{"compound": "intermetallic Y₃Pt₂Ni(1 1 0)", "space_group": "P4/mmm, No. 123", "system": "12.1 Å film", "method": "r²SCAN", "work function [eV]": 3.26}
{"compound": "Br3 I3 Ir1 Li2", "space_group": "P1, No. 1", "method": "GGA-PBEsol", "remark": "doubtful: it includes the strain energy of another functional's geometry", "energy of mixing from Li2IrBr6 and Li2IrI6 in the P-31m structure [meV/atom]": -2.547}
{"compound": "intermetallic LuAu₃(1 0 0)", "space_group": "Pmmn, No. 59", "system": "9.8 Å film", "method": "HISS+SOC", "computed band gap [eV]": 0.00}
{"compound": "potassium vanadium selenide (KVSe₂)", "space_group": "P6₃/mmc, No. 194", "method": "r²SCAN", "computed smallest direct gap [eV]": 0.575}